First-principles data

An interstitial H atom in ordered In0.5Al0.5As [R3m, No. 160] was studied in DD-RSH-CAM, where its (1+/1−) charge transition level above the VBM equals 0.71 eV and its (1+/1−) charge transition level below the CBM equals 0.82 eV.

Within r2SCAN+rVV10 with HSE06 band edges, S on F's site in CH10AlFN2O6P2 [Cmcm] is found to have a (0/1−) charge transition level above the VBM of 3.65 eV and a (0/1−) charge transition level below the CBM of 3.69 eV.

Within r2SCAN with HSE06 band edges, a Ga antisite on the Ge site in Na2Ga2GeO6 [C2/m, No. 12] (remark: further charges may be stable) is found to have a zero-phonon line for electron capture in charge state 0 of 3.68 eV, a structural relaxation energy after a defect of charge 0 captures an electron of 1.30 eV, an avg. phonon energy (e⁻ capture at q = 0) of 58 meV, a HR factor S, lower limit (e⁻ capture, charge state 0) of 22.5, a classical NMP barrier (e⁻ capture, initial charge state 0) of 1.08 eV and an Eem (radiative e⁻ capture, initial charge 0) of 2.38 eV.

A random alloy of Sn0.762W0.238S2 [P-3m1] was studied in r2SCAN+rVV10, where its mean absolute spin magnetic moment within W atomic spheres equals 0.12 Bohr magnetons.

the Ni3C(10-10) surface [R-3c, No. 167] (terminated by Ni3C over Ni3C) was studied in DFT-r2SCAN, where its direction-averaged surface stress (tensile positive) equals 1.3 N/m.

Within r2SCAN on a learned potential's paths, O interstitial migration in Y5Ge3O [P63/mcm, No. 193] (path: the easiest) is found to have a diffusion barrier of 0.71 eV.

the Hf3NbC4(01-12) surface [R-3m, No. 166] (terminated by half a layer of C over half a layer of Hf, half a layer of C and HfNb) was studied in DFT-r2SCAN, where its E_vac − EF equals 4.66 eV.

The vacancy–F complex (v_Ga–F_O) in β-Ga2O3 [C2/m, No. 12] was studied in DFT-HSE06 (remark: the host may rearrange around v_Ga(-2); v_Ga can rearrange into a lower defect), where its binding energy for Fermi level in the middle of the gap (positive if bound) equals 2.08 eV.

Interstitial Cr in ceria (CeO2) [Fm-3m] was studied in DFT-HSE06, where its zero-phonon line for electron capture in charge state +4 equals 2.02 eV, its structural relaxation energy after a defect of charge +4 captures an electron equals 0.98 eV, its avg. phonon energy (e⁻ capture at q = +4) equals 60 meV, its HR factor S, lower limit (e⁻ capture, charge state +4) equals 16.5, its classical NMP barrier (e⁻ capture, initial charge state +4) equals 0.28 eV and its Eem (radiative e⁻ capture, initial charge +4) equals 1.05 eV.

N incorporated on the O sublattice in Mg3V2O8 [R-3m, No. 166] (Wyckoff site 18h, x = 0.15, y = 0.85, z = 0.58) was studied in r2SCAN with HSE06 band edges, where its (3+/2+) charge transition level above the VBM equals 0.88 eV, its (3+/2+) charge transition level below the CBM equals 4.10 eV, its (2+/1+) charge transition level above the VBM equals 1.05 eV, its (2+/1+) charge transition level below the CBM equals 3.93 eV, its (0/1−) charge transition level above the VBM equals 2.66 eV and its (0/1−) charge transition level below the CBM equals 2.31 eV.

A random mixed crystal of Zn0.143Mg0.857V2O6 [C2/m, No. 12] was studied in DFT-r2SCAN, where its mean nearest-neighbor Mg–O bond distance equals 2.13 Å and its mean nearest-neighbor Zn–O bond distance equals 2.13 Å.

the CaIn3Bi4(001) surface [C2/m, No. 12] (terminated by In over Bi) was studied in r2SCAN+rVV10, where its E_vac − EF equals 4.11 eV.

Within r2SCAN with HSE06 band edges, an interstitial H atom in KTaP2O6(P2O7) [P212121, No. 19] (under the most favorable growth conditions for the defect) is found to have a formation energy E_f of the defect with charge +1 for a Fermi level at the top of the valence band of -2.81 eV, a formation energy E_f of the defect with charge 0 for a Fermi level at the top of the valence band of 1.14 eV and a formation energy E_f of the defect with charge -1 for a Fermi level at the top of the valence band of 6.33 eV.

An interstitial H atom in grossite (CaAl4O7) (under the most favorable growth conditions for the defect) was studied in r2SCAN with HSE06 band edges, where its ΔHf (EF = E_VBM + Eg/2) equals 1.31 eV.

the YNi4In(110) surface [F-43m, No. 216] (terminated by 2 Ni over YNi2In) was studied in DFT-r2SCAN, where its E_vac − EF equals 4.10 eV.

the V4C3(010) surface [Cmmm, No. 65] (terminated by V2C2 over V2C and, on the other side, terminated by V2C over V2C2) was studied in DFT-r2SCAN, where its mean E_surf equals 2.23 J/m^2 and its mean surface stress (fxx + fyy)/2 (tension positive) equals 3.5 N/m.